Relaxed structures from a DFT study of the P vacancy at the In core of the perfect 60° dislocation in InP (F-43m)

They can include metastable forms and reference structures, such as a clean host or a free molecule. Learned potentials proposed many of the starting structures, and made any amorphous part.

The defect in the dipole's cell (In288P287, charge +1), relaxed in r2SCAN:
575
Lattice="19.6787 -20.5315 -0.9592 23.5939 20.5315 0.4259 0 0 16.707" pbc="T T T"
P 23.938 -3.839 -0.071
In 19.054 -2.967 -0.074
In 26.345 -2.98 -0.066
P 16.712 -3.868 0.036
P 21.712 -7.248 0.12
P 29.076 -7.205 0.128
In 24.116 -6.401 0.085
P 31.538 -3.595 0.075
P 21.502 -17.538 0.213
In 23.965 -16.662 0.203
P 24.131 -14.095 0.223
In 26.579 -13.266 0.226
P 26.635 -10.679 0.187
In 21.779 -9.809 0.199
In 29.069 -9.822 0.209
In 16.908 -6.404 0.206
In 31.496 -6.252 0.183
P 11.408 -0.618 0.236
In 16.82 -16.66 0.281
P 16.952 -14.109 0.347
In 19.35 -13.229 0.267
P 19.38 -10.674 0.263
In 14.627 -9.823 0.406
P 14.55 -7.297 0.413
In 34.109 -2.875 0.403
P 12.248 -10.686 0.548
In 12.051 -3.071 0.459
In 9.82 -6.604 0.65
P 42.057 -0.449 0.559
In 37.401 0.483 0.625
P 34.896 -0.381 0.702
P 7.405 -7.325 0.776
P 9.792 -4.118 0.807
P 38.008 2.978 0.795
In 5.337 -2.939 0.937
In 35.867 7.335 0.911
In 33.466 4.109 1.008
P 33.451 6.605 1.031
P 6.006 -0.45 1.145
In 1.262 0.468 1.096
P 31.135 3.171 1.117
In 31.016 10.693 1.122
In 8.548 0.383 1.165
P 9.205 2.894 1.193
In 28.677 7.342 1.171
P 14.206 9.818 1.25
P 28.625 9.866 1.212
In 11.793 3.597 1.274
P 11.773 6.246 1.251
P 26.33 6.411 1.301
In 14.19 7.197 1.313
P 21.488 9.814 1.34
In 16.634 10.687 1.307
In 23.89 10.686 1.308
P 23.941 13.246 1.348
P 16.702 13.29 1.303
In 19.156 14.115 1.35
In 26.34 14.14 1.305
P 16.873 2.957 1.436
In 26.474 3.865 1.352
P 19.125 6.394 1.376
In 21.533 7.248 1.367
P 19.346 16.687 1.406
P 26.523 16.692 1.401
In 21.822 17.556 1.429
P 14.928 -0.547 1.463
P 24.132 2.955 1.458
In 19.282 3.825 1.465
In 17.276 0.406 1.622
P 22.199 -0.457 1.698
P 29.351 -0.426 1.699
In 24.573 0.422 1.663
P 20.284 -3.842 2.034
In 22.665 -2.985 1.991
P 27.675 -3.812 2.055
In 15.498 -2.996 2.106
In 30.108 -2.904 2.115
In 31.405 0.874 2.149
P 25.369 -7.248 2.183
In 20.488 -6.393 2.201
In 27.788 -6.389 2.201
In 20.355 -16.655 2.309
P 20.521 -14.098 2.349
In 22.939 -13.232 2.313
P 22.988 -10.666 2.288
P 30.272 -10.736 2.31
In 25.409 -9.823 2.268
P 18.109 -7.265 2.294
P 32.718 -7.174 2.291
P 17.933 -17.566 2.358
In 15.813 -13.215 2.447
In 18.192 -9.81 2.356
In 35.178 -6.376 2.441
P 15.809 -10.68 2.48
In 13.358 -6.462 2.515
P 13.216 -3.943 2.524
P 35.353 -3.788 2.476
In 37.872 -2.98 2.56
In 11.05 -9.89 2.653
P 11.012 -7.386 2.72
P 38.508 -0.47 2.686
In 40.971 0.446 2.675
In 6.278 -6.444 2.884
In 8.759 -3.172 2.923
In 34.028 0.704 2.935
In 36.972 3.947 2.902
P 6.357 -3.91 3.007
P 34.586 3.172 3.047
P 37.02 6.468 2.979
In 32.264 7.392 3.138
P 2.383 -0.424 3.19
In 4.872 0.46 3.224
In 29.93 4.064 3.192
P 32.222 9.9 3.196
P 9.509 -0.73 3.283
P 5.461 2.987 3.251
In 7.979 3.789 3.276
P 8.098 6.375 3.278
P 29.877 6.566 3.262
In 10.565 7.173 3.325
In 12.997 10.73 3.322
In 27.455 10.706 3.322
In 13.556 0.257 3.427
P 13.143 2.84 3.384
P 15.458 6.367 3.416
In 25.135 7.269 3.399
P 17.854 9.829 3.404
P 25.073 9.821 3.392
In 20.277 10.679 3.423
P 27.477 13.247 3.38
P 20.34 13.252 3.442
In 22.764 14.119 3.439
P 27.668 3.004 3.453
In 15.563 3.778 3.492
In 22.926 3.834 3.543
P 22.753 6.391 3.458
In 17.877 7.243 3.45
P 22.967 16.681 3.515
In 25.398 17.588 3.494
P 20.541 2.969 3.573
In 28.068 0.486 3.735
P 25.759 -0.483 3.813
P 18.567 -0.449 3.752
In 20.948 0.426 3.76
P 23.93 -3.851 4.104
In 19.053 -2.968 4.102
In 26.338 -2.999 4.106
P 16.711 -3.871 4.212
P 21.707 -7.255 4.295
P 29.082 -7.204 4.303
In 24.111 -6.411 4.259
P 31.567 -3.587 4.25
P 21.497 -17.538 4.395
In 23.961 -16.663 4.383
P 24.13 -14.095 4.401
In 26.578 -13.266 4.402
In 19.348 -13.233 4.443
P 19.377 -10.678 4.439
P 26.636 -10.678 4.363
In 21.776 -9.814 4.374
In 29.071 -9.819 4.385
In 16.906 -6.407 4.382
In 31.504 -6.244 4.356
P 11.408 -0.619 4.41
In 16.819 -16.666 4.457
P 16.952 -14.115 4.523
In 14.624 -9.83 4.58
P 14.549 -7.303 4.589
In 12.051 -3.072 4.635
In 34.178 -2.897 4.582
P 12.246 -10.697 4.722
In 9.818 -6.606 4.825
P 42.059 -0.451 4.779
In 37.457 0.452 4.806
P 35.01 -0.435 4.943
P 7.406 -7.333 4.954
P 9.792 -4.12 4.982
P 38.017 2.963 4.967
In 5.332 -2.935 5.11
In 35.864 7.322 5.082
In 33.464 4.074 5.153
P 33.452 6.576 5.204
P 6.005 -0.448 5.314
In 8.547 0.384 5.338
In 1.261 0.467 5.292
P 31.109 3.188 5.261
In 31.019 10.683 5.305
P 9.205 2.895 5.367
In 11.794 3.597 5.449
P 11.773 6.246 5.425
In 28.686 7.325 5.388
P 14.206 9.817 5.421
P 28.629 9.853 5.403
P 19.123 6.394 5.546
P 26.332 6.41 5.49
In 14.189 7.198 5.488
In 21.528 7.252 5.539
P 21.482 9.818 5.51
In 16.635 10.682 5.491
In 23.884 10.69 5.482
P 23.937 13.25 5.518
P 16.704 13.276 5.495
In 19.152 14.107 5.54
In 26.335 14.146 5.475
P 14.928 -0.549 5.638
P 16.871 2.956 5.612
In 19.279 3.825 5.64
In 26.49 3.867 5.553
P 19.356 16.677 5.614
P 26.517 16.697 5.57
In 21.822 17.554 5.618
P 24.143 2.957 5.65
In 17.275 0.405 5.796
P 22.191 -0.457 5.895
P 29.321 -0.442 5.854
In 24.561 0.425 5.889
In 31.424 0.83 6.118
P 20.281 -3.844 6.21
P 27.667 -3.821 6.229
In 22.661 -2.987 6.165
In 15.498 -2.998 6.282
In 30.099 -2.915 6.262
In 25.406 -9.828 6.444
P 25.364 -7.253 6.359
In 20.485 -6.395 6.377
In 27.784 -6.397 6.37
P 17.917 -17.566 6.545
In 20.344 -16.658 6.49
P 20.517 -14.101 6.527
In 22.936 -13.235 6.49
P 22.984 -10.67 6.464
P 30.272 -10.739 6.485
In 18.19 -9.812 6.531
P 18.107 -7.267 6.47
P 32.719 -7.183 6.464
In 15.809 -13.217 6.62
In 35.176 -6.378 6.626
P 15.807 -10.682 6.656
In 13.357 -6.464 6.69
P 13.215 -3.945 6.7
P 35.342 -3.787 6.706
In 11.047 -9.894 6.824
In 37.858 -2.977 6.752
P 11.01 -7.389 6.894
P 38.458 -0.46 6.937
In 40.94 0.447 6.887
In 6.276 -6.438 7.055
In 8.759 -3.171 7.097
In 33.993 0.696 7.051
In 36.972 3.937 7.067
P 6.356 -3.904 7.179
P 34.586 3.155 7.208
P 37.018 6.46 7.152
In 32.277 7.362 7.32
P 2.403 -0.43 7.369
In 4.884 0.459 7.401
P 5.466 2.986 7.427
In 29.987 3.984 7.414
P 32.224 9.875 7.374
P 9.508 -0.729 7.457
In 7.981 3.789 7.451
P 8.098 6.374 7.454
P 29.902 6.503 7.464
In 10.565 7.171 7.501
In 12.998 10.723 7.494
In 27.445 10.721 7.493
In 13.557 0.256 7.603
P 13.141 2.838 7.56
P 27.698 2.988 7.65
P 15.457 6.363 7.591
P 22.744 6.395 7.633
In 17.878 7.231 7.627
In 25.125 7.273 7.578
P 17.859 9.813 7.58
P 25.068 9.825 7.566
In 20.279 10.669 7.602
P 20.347 13.24 7.622
P 27.472 13.259 7.552
In 22.769 14.113 7.617
In 15.561 3.775 7.668
In 22.921 3.839 7.723
P 22.977 16.673 7.696
In 25.405 17.584 7.674
P 20.537 2.972 7.75
P 18.556 -0.451 7.931
In 20.931 0.428 7.944
P 25.826 -0.464 8.014
In 28.167 0.479 7.96
P 23.926 -3.848 8.278
In 19.053 -2.969 8.279
In 26.331 -2.994 8.275
In 24.109 -6.41 8.433
P 16.71 -3.871 8.389
P 31.54 -3.619 8.41
P 26.633 -10.683 8.539
P 21.706 -7.255 8.471
P 29.073 -7.215 8.476
In 31.495 -6.267 8.523
P 21.504 -17.539 8.568
In 16.788 -16.669 8.637
In 23.967 -16.663 8.558
P 24.13 -14.097 8.577
In 26.578 -13.27 8.579
In 19.342 -13.235 8.619
P 19.374 -10.68 8.615
In 21.774 -9.815 8.55
In 29.067 -9.829 8.56
In 16.906 -6.407 8.558
P 11.408 -0.619 8.584
P 16.944 -14.117 8.699
In 14.624 -9.828 8.755
P 14.548 -7.301 8.765
In 12.051 -3.072 8.81
In 34.104 -2.849 8.764
P 12.244 -10.691 8.895
P 42.087 -0.463 8.948
In 9.819 -6.605 9
In 37.296 0.471 9.011
P 7.405 -7.326 9.124
P 9.792 -4.119 9.157
P 37.971 2.968 9.166
In 35.864 7.33 9.249
In 5.338 -2.936 9.288
P 34.693 -0.339 9.278
In 33.502 4.034 9.333
P 33.467 6.544 9.39
P 6.01 -0.449 9.495
In 8.551 0.383 9.516
In 1.281 0.465 9.465
P 9.205 2.893 9.544
P 31.198 3.059 9.493
In 28.673 7.344 9.539
In 31.016 10.692 9.468
In 11.793 3.594 9.626
P 11.771 6.241 9.601
P 14.206 9.806 9.595
P 28.624 9.868 9.566
In 26.494 3.862 9.731
P 19.121 6.392 9.728
P 26.328 6.408 9.66
In 14.188 7.189 9.663
In 21.527 7.249 9.719
P 21.484 9.814 9.689
In 16.639 10.657 9.666
In 23.885 10.688 9.661
P 16.718 13.249 9.658
P 23.94 13.247 9.697
In 19.162 14.097 9.718
In 26.337 14.144 9.655
P 26.524 16.695 9.749
P 14.925 -0.549 9.816
P 16.868 2.956 9.789
P 24.143 2.96 9.822
In 19.277 3.825 9.819
P 19.36 16.666 9.792
In 21.829 17.545 9.796
P 29.548 -0.394 10.044
In 17.271 0.405 9.977
P 22.191 -0.456 10.066
In 24.56 0.426 10.056
In 22.665 -2.984 10.344
P 20.284 -3.841 10.388
P 27.65 -3.82 10.401
In 30.065 -2.916 10.39
P 25.359 -7.253 10.534
In 27.777 -6.4 10.537
In 15.498 -2.997 10.459
P 22.983 -10.669 10.64
In 25.404 -9.828 10.618
P 18.109 -7.262 10.647
P 32.713 -7.201 10.636
In 20.488 -6.391 10.554
In 31.736 0.804 10.59
P 17.925 -17.56 10.709
In 20.352 -16.655 10.659
P 20.518 -14.098 10.702
In 22.937 -13.234 10.665
P 30.267 -10.747 10.662
In 18.193 -9.806 10.707
In 15.815 -13.205 10.795
P 15.809 -10.671 10.832
In 35.184 -6.433 10.777
P 35.357 -3.819 10.815
In 13.358 -6.462 10.867
P 13.215 -3.943 10.876
In 37.891 -2.979 10.936
In 11.05 -9.89 11.001
In 40.96 0.453 11.032
P 11.011 -7.385 11.07
P 38.469 -0.457 11.058
In 6.278 -6.442 11.232
In 8.76 -3.172 11.275
In 36.936 3.987 11.257
P 37.016 6.499 11.33
P 6.358 -3.907 11.357
P 34.572 3.128 11.432
In 29.996 4.027 11.544
In 32.263 7.39 11.467
P 32.222 9.899 11.538
P 9.509 -0.73 11.636
P 2.406 -0.43 11.55
In 4.887 0.458 11.58
P 5.466 2.985 11.604
In 7.981 3.786 11.629
P 8.096 6.371 11.632
P 29.888 6.537 11.604
P 13.14 2.838 11.737
In 10.564 7.164 11.677
In 25.129 7.273 11.75
P 25.071 9.824 11.742
In 12.997 10.704 11.668
In 27.451 10.714 11.67
P 27.476 13.253 11.73
In 13.555 0.256 11.781
P 27.721 2.974 11.8
In 15.559 3.775 11.846
P 15.455 6.363 11.77
P 22.747 6.394 11.81
In 17.876 7.23 11.808
P 17.857 9.812 11.765
In 20.28 10.663 11.78
P 20.353 13.232 11.801
In 22.773 14.108 11.796
In 25.412 17.584 11.85
In 34.598 0.574 11.858
P 20.537 2.971 11.926
In 22.92 3.838 11.895
P 22.986 16.667 11.872
P 18.561 -0.448 12.108
In 20.938 0.428 12.121
In 28.181 0.445 12.071
P 25.832 -0.465 12.164
P 23.933 -3.844 12.458
In 19.055 -2.965 12.456
In 26.339 -2.989 12.462
P 21.711 -7.248 12.649
In 24.114 -6.405 12.613
P 16.712 -3.866 12.566
P 31.426 -3.701 12.582
P 21.499 -17.539 12.743
In 23.963 -16.666 12.734
P 26.621 -10.691 12.716
In 29.055 -9.851 12.738
In 21.781 -9.807 12.728
P 29.033 -7.241 12.654
In 16.91 -6.402 12.736
In 31.453 -6.358 12.704
In 16.841 -16.628 12.806
P 24.125 -14.099 12.753
In 26.572 -13.277 12.756
In 19.357 -13.219 12.797
P 19.381 -10.667 12.792
P 11.408 -0.62 12.763
P 16.958 -14.085 12.876
In 14.631 -9.817 12.934
P 14.552 -7.292 12.943
In 33.957 -3.333 12.853
In 12.051 -3.072 12.988
P 12.25 -10.671 13.077
P 42.07 -0.457 13.114
In 37.355 0.585 13.095
In 9.82 -6.606 13.178
P 7.406 -7.329 13.303
P 9.792 -4.12 13.336
P 38.028 3.042 13.319
In 35.873 7.353 13.437
In 5.34 -2.937 13.465
In 33.479 4.149 13.495
In 1.273 0.466 13.64
P 31.157 3.197 13.629
P 33.456 6.636 13.553
In 31.017 10.688 13.646
P 6.013 -0.451 13.673
In 8.553 0.383 13.694
In 31.764 0.719 13.666
P 9.206 2.894 13.722
In 28.685 7.329 13.715
P 28.628 9.857 13.745
In 11.794 3.595 13.804
P 11.772 6.243 13.78
P 26.333 6.407 13.829
In 14.188 7.192 13.843
P 14.204 9.811 13.778
In 16.636 10.666 13.849
In 23.887 10.685 13.838
P 16.709 13.265 13.845
In 26.34 14.144 13.831
In 26.499 3.86 13.865
P 19.121 6.392 13.906
In 21.528 7.248 13.895
P 21.486 9.812 13.868
P 23.944 13.244 13.876
In 19.163 14.087 13.891
P 26.526 16.694 13.927
P 14.925 -0.548 13.993
P 16.867 2.956 13.966
P 24.149 2.958 13.989
In 19.276 3.824 13.995
P 19.38 16.655 13.963
In 21.845 17.546 13.969
P 22.207 -0.451 14.239
P 29.54 -0.394 14.172
In 17.27 0.405 14.152
In 24.583 0.425 14.224
In 22.668 -2.981 14.522
P 20.287 -3.839 14.565
P 27.668 -3.808 14.588
In 15.498 -2.996 14.637
In 30.09 -2.893 14.648
P 25.365 -7.247 14.715
In 20.491 -6.389 14.732
In 27.783 -6.388 14.736
In 20.353 -16.654 14.838
In 22.939 -13.232 14.844
P 22.986 -10.666 14.818
P 30.27 -10.74 14.841
In 25.407 -9.823 14.8
P 18.112 -7.26 14.825
P 32.712 -7.183 14.824
P 17.924 -17.561 14.885
P 20.52 -14.097 14.879
In 18.196 -9.804 14.887
In 15.816 -13.203 14.979
P 15.811 -10.67 15.012
In 13.358 -6.461 15.046
In 35.173 -6.373 14.957
P 35.309 -3.718 14.98
P 13.215 -3.942 15.055
In 37.873 -2.95 15.058
In 11.048 -9.888 15.184
P 38.398 -0.421 15.174
In 40.92 0.459 15.186
P 11.011 -7.383 15.25
In 6.279 -6.441 15.41
In 36.987 3.971 15.434
P 6.358 -3.907 15.536
In 8.76 -3.172 15.453
In 33.853 0.838 15.499
P 37.019 6.489 15.511
P 34.575 3.244 15.577
P 2.404 -0.432 15.722
In 29.969 3.988 15.734
In 32.255 7.392 15.664
P 32.219 9.901 15.724
P 9.509 -0.729 15.815
In 4.886 0.458 15.756
P 5.466 2.985 15.78
In 7.981 3.788 15.806
P 8.098 6.373 15.809
P 29.89 6.511 15.788
In 27.45 10.718 15.842
P 13.141 2.839 15.916
P 15.457 6.365 15.949
In 10.565 7.168 15.857
In 25.13 7.268 15.921
P 17.859 9.815 15.942
P 25.073 9.821 15.919
In 12.999 10.716 15.854
P 27.476 13.256 15.907
In 13.556 0.257 15.959
P 27.682 2.999 15.975
In 15.561 3.776 16.024
P 22.748 6.394 15.985
In 17.878 7.233 15.986
In 20.283 10.664 15.958
P 20.353 13.235 15.978
In 22.774 14.109 15.972
In 25.413 17.581 16.029
P 20.538 2.971 16.1
In 22.922 3.838 16.062
P 22.986 16.669 16.051
In 28.227 0.507 16.215
P 25.874 -0.45 16.326
P 18.56 -0.45 16.281
In 20.937 0.427 16.288
